Computed values

Crystal & Space group & Method & Result \\
\hline
KTi3NbO9 & Pmn21 & at 0 K, r2SCAN & largest clamped electro-optic coefficient 20.46 pm/V; clamped n³r along the optimal direction 207.9 pm/V; maximum clamped n³r/ε (ε along the applied field) 4.68 pm/V \\
RbMgPO4 & Pna21 & at 0 K, r2SCAN+rVV10 & largest clamped electro-optic coefficient 1.59 pm/V; clamped n³r along the optimal direction 5.6 pm/V; maximum clamped n³r/ε (ε along the applied field) 0.76 pm/V \\
K3TlAl4Te8 & Cc & at 0 K, r2SCAN & largest clamped electro-optic coefficient 6.35 pm/V; clamped n³r along the optimal direction 81.3 pm/V; maximum clamped n³r/ε (ε along the applied field) 7.92 pm/V \\
Rb2TaO3(OH) & Cm, no. 8 & at 0 K, r2SCAN & largest clamped electro-optic coefficient 53.39 pm/V; clamped n³r along the optimal direction 349.0 pm/V; maximum clamped n³r/ε (ε along the applied field) 8.54 pm/V \\
BaTeO3 & R3c & at 0 K, r2SCAN & largest clamped electro-optic coefficient 7.15 pm/V; largest product of refractive index cubed and clamped Pockels coefficient 57.2 pm/V; constant-strain n³r normalised by the permittivity along the field for the most favourable direction 4.35 pm/V \\
Na2TlAs5S9 & P1, no. 1 & at 0 K, r2SCAN+rVV10 & largest clamped electro-optic coefficient 11.66 pm/V; largest product of refractive index cubed and clamped Pockels coefficient 234.6 pm/V; constant-strain n³r normalised by the permittivity along the field for the most favourable direction 18.30 pm/V \\
mercury selenogallate & I-42m, no. 121 & at 0 K, r2SCAN+rVV10 & largest clamped electro-optic coefficient 7.84 pm/V; largest product of refractive index cubed and clamped Pockels coefficient 176.3 pm/V; constant-strain n³r normalised by the permittivity along the field for the most favourable direction 13.17 pm/V \\
GaPO4 & C2221 & at 0 K, r2SCAN & largest clamped electro-optic coefficient 1.01 pm/V; clamped n³r along the optimal direction 3.9 pm/V; maximum clamped n³r/ε (ε along the applied field) 0.88 pm/V \\
LiWO2N & Cc, no. 9 & at 0 K, r2SCAN+rVV10 & largest clamped electro-optic coefficient 23.48 pm/V; largest product of refractive index cubed and clamped Pockels coefficient 315.9 pm/V; constant-strain n³r normalised by the permittivity along the field for the most favourable direction 13.86 pm/V \\
K2NbO3(OH) & Fdd2, no. 43 & at 0 K, r2SCAN & largest clamped electro-optic coefficient 80.06 pm/V; maximum clamped n³r/ε (ε along the applied field) 12.10 pm/V; clamped n³r along the optimal direction 634.3 pm/V \\
Li2CdGeS4 & Pmn21 & at 0 K, r2SCAN & largest clamped electro-optic coefficient 1.96 pm/V; constant-strain n³r normalised by the permittivity along the field for the most favourable direction 2.53 pm/V; largest product of refractive index cubed and clamped Pockels coefficient 19.5 pm/V \\
Ba2MgZnS4 & Cm, no. 8 & at 0 K, r2SCAN+rVV10 & largest clamped electro-optic coefficient 5.83 pm/V; clamped n³r along the optimal direction 59.2 pm/V; maximum clamped n³r/ε (ε along the applied field) 3.06 pm/V \\
gallium monophosphide & - & at 0 K, r2SCAN & largest clamped electro-optic coefficient 1.61 pm/V; clamped n³r along the optimal direction 46.2 pm/V; maximum clamped n³r/ε (ε along the applied field) 4.06 pm/V \\
RbAg2PO4 & I-42m, no. 121 & at 0 K, r2SCAN & largest clamped electro-optic coefficient 1.89 pm/V; maximum clamped n³r/ε (ε along the applied field) 0.99 pm/V; clamped n³r along the optimal direction 11.8 pm/V \\
LuYBi2O6 & R3, no. 146 & at 0 K, r2SCAN+D4 & largest clamped electro-optic coefficient 20.50 pm/V; largest product of refractive index cubed and clamped Pockels coefficient 231.3 pm/V; constant-strain n³r normalised by the permittivity along the field for the most favourable direction 8.08 pm/V \\
K3Ca2SbO6 & C2/m, no. 12 & at 0 K, the Pockels tensor & largest clamped electro-optic coefficient 0.00 pm/V; maximum clamped n³r/ε (ε along the applied field) 0.00 pm/V; clamped n³r along the optimal direction 0.0 pm/V \\
antimony arsenide & P63mc, no. 186 & at 0 K, r2SCAN+rVV10 & largest clamped electro-optic coefficient 4.89 pm/V; largest product of refractive index cubed and clamped Pockels coefficient 45.1 pm/V; constant-strain n³r normalised by the permittivity along the field for the most favourable direction 10.25 pm/V \\
LiAuNb2O6 & R3, no. 146 & at 0 K, r2SCAN+rVV10 & largest clamped electro-optic coefficient 24.23 pm/V; largest product of refractive index cubed and clamped Pockels coefficient 357.6 pm/V; constant-strain n³r normalised by the permittivity along the field for the most favourable direction 11.55 pm/V \\
barium carbonate & R3m, no. 160 & at 0 K, r2SCAN & largest clamped electro-optic coefficient 2.97 pm/V; largest product of refractive index cubed and clamped Pockels coefficient 15.2 pm/V; constant-strain n³r normalised by the permittivity along the field for the most favourable direction 1.83 pm/V \\
RbCaRhH6 & R3m, no. 160 & at 0 K, r2SCAN & largest clamped electro-optic coefficient 4.16 pm/V; clamped n³r along the optimal direction 25.0 pm/V; maximum clamped n³r/ε (ε along the applied field) 3.44 pm/V \\
wurtzite AlN & P63mc & at 0 K, r2SCAN & largest clamped electro-optic coefficient 2.39 pm/V; maximum clamped n³r/ε (ε along the applied field) 2.37 pm/V; clamped n³r along the optimal direction 21.5 pm/V \\
rubidium germanium trichloride & R3m, no. 160 & at 0 K, PBEsol & largest clamped electro-optic coefficient 73.81 pm/V; largest product of refractive index cubed and clamped Pockels coefficient 921.1 pm/V; maximum clamped n³r/ε (ε along the applied field) 24.94 pm/V \\
rubidium molybdenyl iodate & Pna21, no. 33 & at 0 K, r2SCAN & largest clamped electro-optic coefficient 34.31 pm/V; largest product of refractive index cubed and clamped Pockels coefficient 266.1 pm/V; constant-strain n³r normalised by the permittivity along the field for the most favourable direction 12.42 pm/V \\
tetragonal GeS2 & I-42d & at 0 K, r2SCAN+rVV10 & largest clamped electro-optic coefficient 4.90 pm/V; clamped n³r along the optimal direction 63.8 pm/V; maximum clamped n³r/ε (ε along the applied field) 7.93 pm/V \\
KVMoO6 & Cc, no. 9 & at 0 K, r2SCAN & largest clamped electro-optic coefficient 41.83 pm/V; clamped n³r along the optimal direction 391.2 pm/V; maximum clamped n³r/ε (ε along the applied field) 17.75 pm/V \\
RbBrClF & P4mm, no. 99 & at 0 K, r2SCAN & largest clamped electro-optic coefficient 9.97 pm/V; clamped n³r along the optimal direction 77.7 pm/V; maximum clamped n³r/ε (ε along the applied field) 5.57 pm/V \\
KBiTi2O6 & Pmc21, no. 26 & at 0 K, PBEsol & largest clamped electro-optic coefficient 23.16 pm/V; largest product of refractive index cubed and clamped Pockels coefficient 324.5 pm/V; maximum clamped n³r/ε (ε along the applied field) 11.98 pm/V \\
Li2GeMoO6 & R3 & at 0 K, r2SCAN & largest clamped electro-optic coefficient 15.18 pm/V; clamped n³r along the optimal direction 201.8 pm/V; maximum clamped n³r/ε (ε along the applied field) 4.34 pm/V \\
Ba2ZnTeO6 & R-3m & at 0 K, the Pockels tensor & largest clamped electro-optic coefficient 0.00 pm/V; constant-strain n³r normalised by the permittivity along the field for the most favourable direction 0.00 pm/V; largest product of refractive index cubed and clamped Pockels coefficient 0.00 pm/V \\